DFT results

Crystal	Symmetry	Functional	g(EF) [per eV per atom]
Zr5Mn4Zn	P4/mmm	DFT-r2SCAN	0.63
NiPd3Ga	#12	DFT-r2SCAN	0.55
Mg3Zn2Al	#227	DFT-r2SCAN	0.28
LaY2Pt	#62	DFT-r2SCAN	0.80
In5Sn7	#25	DFT-r2SCAN	0.49
Mg5ZnAl2	#63	DFT-r2SCAN	0.39
La3Sb2Te	#164	r²SCAN+rVV10	0.34
Cu3Ag2In8	#65	DFT-r2SCAN	0.32
Cu2MgSbS4	#121	DFT-r2SCAN	0.43
MgAu5Ge	#123	DFT-r2SCAN	0.34
MgTa3Fe8	#156	DFT-r2SCAN	0.70
Hf2Ta2Ir	#139	DFT-r2SCAN	0.91
Ca13Ir2	#2	DFT-r2SCAN	0.77
RbTcCl6	#166	r²SCAN+rVV10	0.32
CeIr2Ge2	P4/nmm	DFT-r2SCAN	0.68
MgHfRh2	P4/mmm	DFT-r2SCAN	0.26